First-principles data

SnSi₅C₆ (space group P3m1, no. 156), neutral Hᵢ center, 36-atom cell, μi = μi(pure element); MACE-MPA-0 (machine-learned potential); energy of formation: 0.9 eV
ordered Hf₀.₅Ti₀.₅Si₂ (space group P2/c, no. 13), neutral Ti(Hf) center, 24-atom cell, μi = μi(pure element); DFT (PBE); energy of formation: -0.1 eV
Mg₂ZnO₃ (space group Pmmm, no. 47), neutral Mg(Zn) center, 48-atom cell, μi = μi(pure element); DFT (PBE) (remark: doubtful: it includes the strain energy of another functional's geometry); energy of formation: -2.5 eV
Ga₄Al₂P₅N (space group C2, no. 5), neutral Alᵢ center, 36-atom cell, μi = μi(pure element); PET-OMAD-S (machine-learned potential); energy of formation: 1.9 eV
In₃Ga₃PAs₅ (space group P3m1, no. 156), neutral Ga(In) center (site 1 of 3), 36-atom cell, μi = μi(pure element); DFT (PBE) (remark: doubtful); energy of formation: -0.3 eV
InGaTe2, neutral In-on-Te antisite (next to 3 Ga) in a sheet, 36-atom cell, from the pure elements; PBE+D4 (remark: doubtful: it includes the strain energy of another functional's geometry); energy of formation: 2.1 eV
Fe₄Co₃Pd (space group Im3̄m, no. 229), neutral v(Co) center, 32-atom cell, μi = μi(pure element); r2SCAN meta-GGA (remark: doubtful: it includes the strain energy of another functional's geometry); energy of formation: 1.8 eV
ordered PtS₀.₅SeTe₀.₅ (space group P3m1, no. 156), neutral S(Se) center (site 2 of 2), 24-atom cell, μi = μi(pure element); r2SCAN meta-GGA (remark: doubtful: it includes the strain energy of another functional's geometry); energy of formation: 0.0 eV
ordered K₀.₅Li₀.₅TaO₃ (space group R3, no. 146), neutral v(Ta) center (site 1 of 2), 30-atom cell, μi = μi(pure element); PW91 (remark: doubtful: it includes the strain energy of another functional's geometry); energy of formation: 16.0 eV
Zr₂CN (space group R3̄m, no. 166), neutral v(C) center, 28-atom cell, μi = μi(pure element); DFT (PBE) (remark: doubtful: it includes the strain energy of another functional's geometry); energy of formation: 1.5 eV
Ru₃Cu₃Al₂ (space group R3̄m, no. 166), neutral Ru(Al) center, 32-atom cell, μi = μi(pure element); DFT-LDA; energy of formation: 1.6 eV
Sc₅InN₆ (space group P3̄m1, no. 164), neutral v(Sc) center (site 1 of 3), 36-atom cell, μi = μi(pure element); TPSS (remark: doubtful: it includes the strain energy of another functional's geometry); energy of formation: 9.8 eV
HfTe₂ (hafnium(IV) telluride) (space group P3̄m1, no. 164), neutral v(Te) center, 27-atom host supercell, Hf-rich regime; PBE+D3(BJ); energy of formation: 1.8 eV
ordered Hf₀.₅Zr₀.₅O₂ (space group P4̄m2, no. 115), neutral Hf(Zr) center, 24-atom cell, μi = μi(pure element); WC (remark: doubtful: it includes the strain energy of another functional's geometry); energy of formation: 0.0 eV
ordered Zr₀.₂Ti₀.₈N (space group I4/m, no. 87), neutral Oᵢ center, 30-atom cell, μi = μi(pure element); DFT (PBEsol); energy of formation: 1.3 eV
ordered Sn₀.₁₂₅Si₀.₈₇₅ (space group Pmm2, no. 25), neutral v(Sn) center, 32-atom host supercell, Si-rich regime; DFT (PBE); energy of formation: 3.0 eV
cubic perovskite rubidium magnesium trifluoride, neutral v(Mg) center, 40-atom cell, μi = μi(pure element); DFT (PBEsol); energy of formation: 12.6 eV
sulvanite-type Cu3TaSe4 (space group P-43m), neutral Cu vacancy, 32-atom cell, from the pure elements; SevenNet-l3i5 (machine-learned potential); energy of formation: 0.5 eV
ordered Hg₀.₂Zn₀.₈Te (space group Cm, no. 8), neutral v(Zn) center (site 4 of 4), 30-atom cell, μi = μi(pure element); DFT (PBE) (remark: doubtful); energy of formation: 2.2 eV
TiO₂ (titanium(IV) oxide) (space group P6₂22, no. 180), neutral v(O) center, 27-atom host supercell, O-rich regime; DFT (PBEsol); energy of formation: 6.1 eV
Ge (germanium), neutral Hᵢ center, 32-atom cell, μi = μi(pure element); DFT (PBEsol); energy of formation: 1.5 eV
ordered In₀.₅Al₀.₅P₀.₅As₀.₅ (space group Pmm2, no. 25), neutral As(P) center, 32-atom cell, μi = μi(pure element); PET-OMat-S (machine-learned potential); energy of formation: 0.1 eV
CdZnSSe (space group Pmm2), neutral Cd interstitial, 32-atom cell, from the pure elements; PBE+D3 (remark: doubtful: it includes the strain energy of another functional's geometry); energy of formation: 2.5 eV
PtSeTe (space group P3m1, no. 156), neutral Se(Pt) center, 27-atom cell, μi = μi(pure element); r2SCAN+rVV10 (remark: doubtful: it includes the strain energy of another functional's geometry); energy of formation: 1.7 eV
Si3CGe2 (space group I-4m2), neutral C vacancy, 30-atom cell, from the pure elements; DFT (PBE) (remark: doubtful: it includes the strain energy of another functional's geometry); energy of formation: -0.5 eV
beta-GaAlO₃, neutral v(O) center (next to 2 Al and 1 Ga), 30-atom cell, μi = μi(pure element); revPBE (remark: doubtful: it includes the strain energy of another functional's geometry); energy of formation: 5.4 eV
β-potassium bismuth disulfide, neutral v(Bi) center, 28-atom cell, μi = μi(pure element); r2SCAN meta-GGA; energy of formation: 4.8 eV
ordered Sn₀.₃₇₅Si₀.₆₂₅ (space group P1, no. 1), neutral Si(Sn) center (next to 1 Si and 3 Sn), 32-atom host supercell, Si-rich regime; DFT (PBEsol); energy of formation: 0.2 eV
Hf₈C₅ (space group R3̄m, no. 166), neutral v(Hf) center (4-fold site), 26-atom host supercell, C-rich regime; DFT (PBEsol); energy of formation: 5.2 eV
ordered ZnS₀.₄Te₀.₆ (space group Cm, no. 8), neutral v(Zn) center (site 2 of 5), 30-atom cell, μi = μi(pure element); DFT (PBEsol); energy of formation: 1.7 eV
MgAl₃B₈ (space group P6/mmm, no. 191), neutral v(Mg) center, 48-atom cell, μi = μi(pure element); DFT (PBE) (remark: doubtful); energy of formation: 1.3 eV
Sn3SiO8 (space group R-3), neutral O vacancy (next to 3 Sn), 24-atom cell, from the pure elements; MACE-MPA-0 (machine-learned potential); energy of formation: 3.2 eV